First-principles data

Compound	Symmetry	Case	Method	Wavenumber of the lowest-lying optical phonon at the Brillouin zone centre (negative if imaginary) [1/cm]
Al1 As1 In1 P1	R3m, rhombohedral	-0.5% equibiaxial strain in (0001)	PBEsol	65.52
Zn-Pb compound ZnPb	P-6m2, hexagonal	-	PET-MAD-S 1.6 (machine-learned potential)	72.31
N2 Si1 Zn1	P3m1, trigonal	-0.75% equibiaxial strain in (0001)	PET-OMat-S (machine-learned potential)	160.6
Ge1 Si1 W1	I4mm, tetragonal	ε_biax = +1.5% in the (001) plane, all other strains zero	PBE	163.9